Computed values

amorphous SiO2 with 4.1 OH per 100 Å² of surface, reaction [C7H17NO2Si]H* + MoO2Cl2 → [C7H17NO2Si]MoO2Cl* + HCl at a full inhibitor layer of (3-aminopropyl)triethoxysilane (bound by APTES + H* → SiC7H18NO2* + C2H6O; 1.4 per nm²), 1.45 nm² supercell, gas pressure 10 Pa; transition-state theory on optB88-vdW//r2SCAN+rVV10 (remark: not checked against measurements; one patch of a glass that a learned potential made; the slab has a lower form; with estimated vibrations); log10 of the net rate per site in s⁻¹, ignoring competing reactions (250 °C) -2.9; log10 of the net rate per site in s⁻¹, ignoring competing reactions (400 °C) -2.3; log10 of the net rate per site in s⁻¹, ignoring competing reactions (550 °C) -1.8
amorphous Si3N4 surface with 4.3 NH2 nm⁻² and 4.3 NH nm⁻², reaction N-H* + Hf(MeCp)2Me(OMe) → N-Hf(MeCp)2(OMe)* + CH4 (Hf(MeCp)2Me(OMe) = methoxo(methyl)bis(methylcyclopentadienyl)hafnium) at a full inhibitor layer of butanal (bound by butanal → C4H8O*; 0.9 per nm²), 1.16 nm² supercell, gas pressure 10 Pa; transition-state theory on rev-vdW-DF2//r2SCAN+rVV10 (remark: not checked against measurements; its edge-sharing tetrahedra may be unusually reactive; one patch of a glass that a learned potential made; the slab has a lower form; with estimated vibrations); log10 of the net rate per site in s⁻¹, ignoring competing reactions (150 °C) -5.2; log10 of the net rate per site in s⁻¹, ignoring competing reactions (250 °C) -5.0; log10 of the net rate per site in s⁻¹, ignoring competing reactions (350 °C) -4.8